DFT results

Zr₃Pb in P6₃/mmc; DFT-LDA; ΔHf -0.25 eV per atom
Tl₂Ga₂S₃Te in P3m1, pressure: 1.5 GPa; r²SCAN+D3(BJ); a-axis length 3.862 Å; lattice parameter c 15.89 Å; crystal density 6.249 g/cm3; mean nearest-neighbor separation 2.536 Å; shortest Ga–X distance (X in the first shell) 2.414 Å; longest Ga bond length in the first coordination shell 2.604 Å
Zr₂CoRh in P4/mmm; AM05; DOS within ~0.2 eV of EF 1.042 states/eV per atom; average vF 3.974 10⁵ m/s; maximum local spin moment 0.000 Bohr magnetons
Zr2MoCu in Fm-3m; GGA-PBEsol; ΔHf -0.08 eV per atom
PbCd₃Se₄ in Cm; HSE06 hybrid DFT (remark: without LO-TO splitting); highest Γ-point phonon frequency 194 cm^-1
Cu₄MnSe₄ in I-42m, pressure: 16 GPa; DFT-LDA; calculated bandgap 0.00 eV
Hf₂GeSb₃ in P-4m2; DFT-LDA; DOS within ~0.2 eV of EF 0.340 states/eV per atom
Be₃Cd₂STe₄ in Cm; HSE06 hybrid DFT; calculated bandgap 1.97 eV